Computed values

Compound & Space group & System & Functional & Remark & Result & experimental value \\
\hline
hexagonal Sn3Pt2 & P63/mmc & Ge incorporated on the Pt sublattice (Ge_Pt), 6.25% Ge & LDA & - & D(E) averaged from about 0.4 eV below to about 0.4 eV above EF 0.344 states/eV per atom & - \\
tetragonal strontium aluminum niobate (Sr2AlNbO6) & I4/m & As incorporated on the O sublattice (As_O) (site 1 of 2), 1 in 24 & PBEsol & - & a 5.490 Å; cell parameter along the c axis 8.153 Å; average nearest-neighbor distance at the 2-coordinate dopant site 2.352 Å; change in average atomic volume 5.035 % & - \\
(100) tetragonal Pt2FeTa surface & I4/mmm & 7.7 Å film & HSE06 & doubtful & workfunction 4.9 eV & - \\
cubic Zn7V & Fm-3m & neutral Zn vacancy (Vac_Zn) (next to 2 V and 10 Zn), 32-atom cell, V-rich & r2SCAN & doubtful: the cells may be in different spin or electronic states, so their differences needn't come from the stated change & formation energy -0.1 eV & - \\
tetragonal CoCr2 & I4/mmm & Rh incorporated on the Co sublattice (Rh_Co), 1 in 9 & LDA & - & D(E) averaged from about 0.4 eV below to about 0.4 eV above EF 1.040 states/eV per atom & - \\
(010) monoclinic Bi2Sr2O2Se3 surface & C2/m & 8.1 Å film & r2SCAN & - & conduction band minimum below the vacuum level 2.8 eV & - \\
Ga2ZnV & - & (100) film, about 9 Å thick & PBEsol & - & a 3.627 Å; lattice constant b 8.541 Å; mean nearest-neighbour (NN) spacing 2.569 Å; thickness between the outermost atoms 7.577 Å & - \\
RbHS & R3m & - & PET-OMat-S (machine-learned potential) & - & ΔEf -0.8 eV per atom & RbHS (R-3m): formation enthalpy = -0.902 eV/atom (298 K) \\
Ca2Ni3O8 & C2/m & (110) surface, 10.0 Å film & LDA & - & conduction band minimum below the vacuum level 5.2 eV & - \\
A15 PtNb3 & Pm-3n & Cu incorporated on the Pt sublattice (Cu_Pt), 1 in 8 & r²SCAN+rVV10 & - & substitution energy 1.9 eV & - \\
cubic Ni3MnSe4 & P-43m & - & PBEsol & doubtful: the average over energy may be far from the value at the Fermi level itself, and can even change the other way & D(E) averaged from about 0.4 eV below to about 0.4 eV above EF 0.651 states/eV per atom & - \\
cubic GaTi7N2 & Fm-3m & H incorporated on the N sublattice (H_N), 1 in 8 & r2SCAN & doubtful: the average over energy may be far from the value at the Fermi level itself, and can even change the other way & D(E) averaged from about 0.4 eV below to about 0.4 eV above EF 0.829 states/eV per atom & - \\
PdAl2 & Fm-3m & (110) surface, 14.6 Å film & rMGGAC & - & D(E) averaged from about 0.2 eV below to about 0.2 eV above EF 0.372 states/eV per atom & - \\
cubic Cr2W & Fd-3m & neutral W vacancy (V_W), 24-atom cell, Cr-rich & PBEsol & - & formation energy 3.9 eV & - \\
rhombohedral PtTe & R-3m & Ir incorporated on the Pt sublattice (Ir_Pt), 1 in 14 & HSE06 & doubtful: it includes the strain energy of another functional's geometry & substitution energy 0.9 eV & - \\
MoWTa & - & (100) film, about 13 Å thick & HSE06 & - & workfunction 4.2 eV & - \\
tetragonal ZnSr2Ba & P4/mmm & - & HSE06 & - & D(E) averaged from about 0.2 eV below to about 0.2 eV above EF 0.956 states/eV per atom; mean magnitude of the group velocity on the Fermi surface 3.634 10⁵ m/s & - \\
(001) tetragonal Sn2Ca4N surface & I41/amd & 14.3 Å film & HSEsol & doubtful: it includes the strain energy of another functional's geometry & surface formation energy 0.6 J/m² & - \\
(100) tetragonal BiAu2Y2 surface & P4/mbm & 7.9 Å film & SevenNet-l3i5 (machine-learned potential) & - & surface formation energy 0.7 J/m² & - \\
(110) tetragonal CoMn8 surface & I4/mmm & 10.4 Å film & PBEsol & doubtful & workfunction 4.8 eV & - \\
Ti3InAl2 & P4/mmm & - & rev-vdW-DF2 & - & D(E) averaged from about 0.2 eV below to about 0.2 eV above EF 0.854 states/eV per atom & - \\
(100) tetragonal SnCuAg2Se4 surface & I-42m & 14.2 Å film & BEEF-vdW & - & D(E) averaged from about 0.2 eV below to about 0.2 eV above EF 0.524 states/eV per atom & - \\
orthorhombic CuAgRuO4 & Imma & Co incorporated on the Ru sublattice (Co_Ru), 1 in 4 & PBEsol & doubtful: it relaxed to a cell whose proportions differ from the given one's by over 8% & D(E) averaged from about 0.4 eV below to about 0.4 eV above EF 0.603 states/eV per atom; spin polarization near the Fermi level -2.16 %; total spin moment per cell 0.637 Bohr magnetons; largest atomic spin magnetic moment 0.680 Bohr magnetons & - \\
rhombohedral ordered Ba0.5Ca0.5 & R-3m & neutral Ba on the Ca site (Ba_Ca), 32-atom cell & PBEsol & - & D(E) averaged from about 0.4 eV below to about 0.4 eV above EF 1.475 states/eV per atom & - \\
Sc3CoAl3Sn2 & P31m & neutral Al vacancy, 27-atom cell & HISS & - & D(E) averaged from about 0.4 eV below to about 0.4 eV above EF 0.261 states/eV per atom & - \\
LiTaCoAl & F-43m & neutral Li-on-Ta antisite, 32-atom cell & r2SCAN & - & calculated largest energy gap near the Fermi level 0.694 eV; calculated HOMO-LUMO gap 0.000 eV & - \\
cubic FeCo2Si & Pm-3m & - & r2SCAN & - & cell volume per atom 11 Å^3/atom & - \\
hexagonal InZr2N & P63/mmc & Bi incorporated on the In sublattice (Bi_In), 1 in 8 & r2SCAN & - & D(E) averaged from about 0.4 eV below to about 0.4 eV above EF 0.406 states/eV per atom & - \\
hexagonal GaMo2TiC2 & P63/mmc & Cd incorporated on the Ga sublattice (Cd_Ga), 1 in 8 & HSE06 & - & D(E) averaged from about 0.4 eV below to about 0.4 eV above EF 0.324 states/eV per atom & - \\
monoclinic AlGaB2P4 & Pm & neutral P vacancy (V_P) (site 2 of 4), 64-atom cell, from the pure elements & PBEsol & - & formation energy 3.6 eV & - \\
Ga8TeSe3S4 & Pm & P substituting for S (site 1 of 4), 1 in 8 & HSE06+D3(BJ) & doubtful: it includes the strain energy of another functional's geometry & substitution energy 2.1 eV & - \\
tetragonal Pd3NiRh8Ti4 & I4/mmm & - & PET-OMat-S (machine-learned potential) & - & aggregate shear-wave velocity VS 3.265 km/s; ΘD (elastic) 446.8 K & - \\